Calculated properties

With r2SCAN+rVV10, we obtain for K8CaTe6 (space group I-42m) a ħω_p (intraband, unscreened) of 2.13 eV, a lowest principal unscreened plasma frequency of 0.26 eV, a lowest plasmon energy ħω_pl of 1.88 eV, an extent of the optically clear region above the plasmon energy of 1.80 eV, an absorptance averaged over the solar spectrum in the opaque limit of 74 % and a fraction of daylight transmitted by a 10-nm-thick film of 97 %.
With r²SCAN, we obtain for SrCaMg2Si2 (space group P-3m1) a ħω_p (intraband, unscreened) of 1.64 eV, a lowest principal unscreened plasma frequency of 1.54 eV, a lowest plasmon energy ħω_pl of 12.45 eV, an interband absorption onset energy of 0.65 eV, an absorptance averaged over the solar spectrum in the opaque limit of 54 % and a fraction of daylight transmitted by a 10-nm-thick film of 18 %.
Calculations on La2ScZn3Ga4 (space group P-4m2) with r²SCAN yield a ħω_p (intraband, unscreened) of 2.86 eV, a lowest principal unscreened plasma frequency of 1.18 eV, a lowest plasmon energy ħω_pl of 13.19 eV, a −ε1/ε2 at 633 nm of 0.17, an absorptance averaged over the solar spectrum in the opaque limit of 40 % and a fraction of daylight transmitted by a 10-nm-thick film of 21 %.
With r²SCAN, we obtain for Mn2VAl (space group P4/mmm) a ħω_p (intraband, unscreened) of 4.52 eV, a lowest principal unscreened plasma frequency of 4.33 eV, a lowest plasmon energy ħω_pl of 16.22 eV, an absorptance averaged over the solar spectrum in the opaque limit of 48 %, a fraction of daylight transmitted by a 10-nm-thick film of 24 % and a spectral width of the hyperbolic regime of 0.00 eV.
Calculations on LaPdPtAl (space group R3m) with r²SCAN yield a ħω_p (intraband, unscreened) of 5.07 eV, a lowest principal unscreened plasma frequency of 4.00 eV, a lowest plasmon energy ħω_pl of 12.11 eV, a −ε1/ε2 at 633 nm of 0.46, an absorptance averaged over the solar spectrum in the opaque limit of 39 % and a fraction of daylight transmitted by a 10-nm-thick film of 40 %.
Calculations on BaScMg2 (space group P4/mmm) with r²SCAN yield a ħω_p (intraband, unscreened) of 3.44 eV, a lowest principal unscreened plasma frequency of 2.88 eV, a lowest plasmon energy ħω_pl of 9.48 eV, a −ε1/ε2 at 633 nm of 0.36, an absorptance averaged over the solar spectrum in the opaque limit of 41 % and a fraction of daylight transmitted by a 10-nm-thick film of 36 %.
With r²SCAN, we obtain for α-ThSi2-type LaSi2 a ħω_p (intraband, unscreened) of 4.97 eV, a lowest principal unscreened plasma frequency of 4.76 eV, a lowest plasmon energy ħω_pl of 14.53 eV, a −ε1/ε2 at 633 nm of 0.19, an absorptance averaged over the solar spectrum in the opaque limit of 40 % and a fraction of daylight transmitted by a 10-nm-thick film of 28 %.
Calculations on La3Mg4Ni4 (space group Immm) with r²SCAN yield a ħω_p (intraband, unscreened) of 3.04 eV, a lowest principal unscreened plasma frequency of 2.69 eV, a lowest plasmon energy ħω_pl of 11.64 eV, a −ε1/ε2 at 633 nm of 0.37, an absorptance averaged over the solar spectrum in the opaque limit of 35 % and a fraction of daylight transmitted by a 10-nm-thick film of 25 %.